First-principles data

Calculations on the bond-breaking step (CH3)3CNH2* → (CH3)3CNH* + hydrogen adatom on molybdenum (110) with a preadsorbed PF3 density of 3.6 nm⁻² (1.12 nm² cell) with optB88-vdW//rev-vdW-DF2 (remark: the same calculation in rev-vdW-DF2 missed its lab check on clean surfaces' barriers; any barrier to entering the layer is left out) yield a transition-state level on the energy profile, with the gas-phase reactant as zero of -0.93 eV. With r²SCAN+rVV10//rev-vdW-DF2, we obtain for the reaction Co(iPr-amd)2* → Co(CH3CH(CH3)NC(CH2)NCH(CH3)CH3)(iPr-amd)* + H* on Si-terminated CoSi2(111) precovered with 4.0 I per nm² (1.49 nm² cell, iPr-amd: N,N'-diisopropylacetamidinate) (remark: the same calculation in rev-vdW-DF2 missed its lab check on clean surfaces' barriers; any barrier to entering the layer is left out; may be bound too weakly, as this method favours another spin) a transition-state level on the energy profile, with the gas-phase reactant as zero of 0.66 eV.